DFT results

At the r2SCAN level, hexagonal YFeNi4 (P-6m2, #187) shows a cell volume per atom of 13.7 Å3/atom.